{"formula": "cubic Y2O3", "case": "vacant yttrium site neighboring zirconium replacing yttrium (Va_Y–Zr_Y), charge -1, spin 1/2, on the Y site with 6 O at a mean 2.28 Å and the Y site with 6 O at a mean 2.28 Å, about C1 symmetry, nucleus: Y with 6 O at 2.23 to 2.32 Å, 2.3 Å from the atom with the most spin", "xc": "hybrid DFT (HSE06)", "remark": "this charge is never the stable one; the isotropic part lacks core polarization", "isotropic HFCC of ⁸⁹Y [MHz]": 6.53, "axial component b of the ⁸⁹Y hyperfine tensor (where A∥ = a + 2b) [MHz]": -0.42}
{"formula": "reaction Ru(EtCp)(dmpd)* → Ru(dmpd)* + (EtCp)* on Ru(0001) precovered with 7.5 NH per nm²", "case": "1.59 nm² cell, dmpd: 2,4-dimethylpentadienyl", "xc": "RPBE//rev-vdW-DF2", "remark": "the layer has a lower arrangement that the search missed; DFT didn't follow the whole path", "ETS − E(gas-phase reactant) [eV]": 3.19}
{"formula": "rutile GeO2 (P42/mnm) with H/(H+O) = 2.08% (1.5×10²¹ cm⁻³)", "case": "periodic neutral impurities, r2SCAN lattice of the undoped host, spin-orbit coupling neglected", "xc": "HSE06 on r2SCAN geometries", "remark": "not checked against measurements", "EF − EC (undoped host with the same number of electrons in jellium) [eV]": 1.353}
{"formula": "amorphous In-Ga-Zn-O (In:Ga:Zn = 2:1:3)", "case": "Zn atom (bonded to 4 O; 2.57 Å from the defect) at interstitial H (charge -1; as a hydroxyl; nearest metals Zn at 2.5 Å, Zn at 2.6 Å, In at 2.8 Å, Ga at 3.0 Å and In at 3.2 Å)", "xc": "HSE06 on r2SCAN geometries", "remark": "such values missed their lab check; a learned potential made the glass; it may ionize in a larger cell; metals trap two of the electrons, and in HSE06 such forms are almost never as stable as charge +1; includes a lasting rearrangement of the glass; the sign means little, as η is near 1", "⁶⁷Zn C_Q [MHz]": -23.6}
{"formula": "slab of Al0.25Ga0.75N with SiO2-covered polar faces", "case": "O atom (bonded to 1 Si at 1.60 Å and 1 Ga at 1.81 Å with an angle of 120°; 3.1 Å from the defect's centre; 0.9 Å into the amorphous SiO2 from the interface at the metal face (0001) of Al0.25Ga0.75N) at a Ga dangling bond (backed by three N) (charge 0; spin moment 1 μB; 0.5 Å into the Al0.25Ga0.75N from the interface at the metal face (0001) of Al0.25Ga0.75N) in a stack", "xc": "HSE06 ΔSCF", "remark": "atoms' shifts narrowly missed their lab check; one small model of the interface; the mean of any spin-split line", "O 1s chemical shift relative to the same atom in the absence of the defect [eV]": -0.01}
{"formula": "S/TiN(100) with 8.4 S atoms nm⁻² adsorbed on the originally clean surface", "case": "removal of one surface atom as Ti(g), 0.71 nm² surface cell", "xc": "RPBE//r2SCAN+rVV10", "remark": "not checked against measurements; a rebuilt layer, which a real surface needn't reach; an upper bound; the slab may be too thin", "energy required for removal at the least strongly held site found, any ligands being taken from the surface [eV]": 8.18}
{"formula": "amorphous indium zinc oxide with an atomic In:Zn ratio of 2:1", "case": "In atom (bonded to 6 O at 2.04 to 2.37 Å), quenched, defect-free, sample ID 8", "xc": "HSE06 on r2SCAN geometries", "remark": "such values missed their lab check, which had only other elements; a learned potential made the glass", "C_Q (e²qQ/h) of ¹¹⁵In [MHz]": -311}
{"formula": "reaction Cu(hfac)(vtms)* → Cu(hfac)* + vtms* on Al-terminated θ-CuAl2(001) precovered with 1.6 hfac per nm²", "case": "1.83 nm² cell, hfac: hexafluoroacetylacetonate, vtms: vinyltrimethylsilane, SiC5H12", "xc": "r2SCAN+rVV10//rev-vdW-DF2", "remark": "the same calculation in rev-vdW-DF2 missed its lab check on clean surfaces' barriers; the surface itself rearranges; the layer rearranges into a higher form than its reference, and a lower one may exist; further bonds break past the saddle", "activation energy from the adsorbed reactant [eV]": 1.18, "ETS − E(gas-phase reactant) [eV]": -1.72}
{"formula": "amorphous In2O3 (a-In2O3)", "case": "In atom (bonded to 5 O; 3.30 Å from the defect) at an O vacancy holding two H (charge 0; as two H on metals; the missing O was bonded to 4 In; nearest metals In at 2.1 Å, In at 2.2 Å, In at 2.4 Å, In at 2.9 Å and In at 3.9 Å)", "xc": "DFT (r2SCAN)", "remark": "such values missed their lab check, which had only other elements; a learned potential made the glass", "C_Q (e²qQ/h) of ¹¹⁵In [MHz]": -120, "asymmetry parameter of the nuclear quadrupole interaction": 0.82}
{"formula": "hexagonal GaN", "case": "zinc replacing gallium neighboring arsenic replacing nitrogen (Zn_Ga–As_N), most favourable atomic arrangement for each defect charge", "xc": "hybrid DFT (HSE06)", "remark": "the spin is unsure; not checked against measurements", "ΔE_form at ε_vol = -1.5% (hydrostatic), q = +1, EF at VBM [meV]": 312, "ΔE_form at ε_vol = +1.5% (hydrostatic), q = +1, EF at VBM [meV]": -305, "E_form(ε_biax = -2%) − E_form(ε_biax = 0), (001) plane, q = +1, EF = EV [meV]": 500, "E_form(ε = -1%) − E_form(ε = 0), uniaxial σ ∥ [100], q = +1, EF = EV, lowest-energy orientation [meV]": 73, "E_form(ε = +1%) − E_form(ε = 0), uniaxial σ ∥ [100], q = +1, EF = EV, lowest-energy orientation [meV]": -132}
{"formula": "a-InGaZnO4 (6.9 OH/nm²)", "case": "band of the bend of OH bonded to In and Zn (the higher in wavenumber of 2 such; one mode per cell) at the reacting site after the step O-H* + O-SiH2(NHtBu)* → (O)2SiH2* + tBuNH2 (earlier: SiH2(NHtBu)2 binds at O-H and loses NHtBu as tBuNH2), cell area 1.2 nm²", "xc": "r2SCAN+rVV10", "remark": "not checked against measurements; one small patch, and a learned potential made the glass; the product may have lower forms", "IIR per cell (E ⊥ surface) [km/mol]": 1.0}
{"formula": "amorphous In-Ga-Zn-O (In:Ga:Zn = 1:3:2)", "case": "Zn atom (bonded to 4 O; 2.63 Å from the defect) at interstitial H (charge +1; as a hydroxyl; nearest metals Ga at 2.4 Å, Zn at 2.6 Å, In at 3.0 Å, Ga at 3.1 Å and Zn at 3.3 Å)", "xc": "HSE06 on r2SCAN geometries", "remark": "such values missed their lab check; a learned potential made the glass", "⁶⁷Zn C_Q [MHz]": 14.7}